First-principles data

We ran DFT-PBEsol on the Σ13 (111) twist grain boundary in fcc Cu (remark: the same calculation in r2SCAN missed its lab check) and found that its excess energy of the grain boundary per unit area is 0.427 J/m².
We ran DFT-r2SCAN on the Σ3 (55-1)/(117)[1-10] asymmetric tilt grain boundary in CsCl-type NiAl (remark: not checked against measurements; a lower structure may exist) and found that its excess energy of the grain boundary per unit area is 0.751 J/m² and its ΔV/A is 0.28 Å.